Computed values

crystal  symmetry  theory  magnetization M [μB/atom]
Cs8Li5Cu3Te8  #115  HSE06+D3  0.00
Cu3Ni2TaO6  #12  r2SCAN+U  0.00
Hf2TeO7  #14  r2SCAN  0.00
Zn2In2N3  P-3m1  r2SCAN  0.00
HfTa2C3  #59  r2SCAN  0.00
BaMo4N6  #25  r2SCAN  0.00
ZrAsSe  #71  r2SCAN  0.00
NaAgNi2V2O8  #2  r2SCAN+U+rVV10  0.00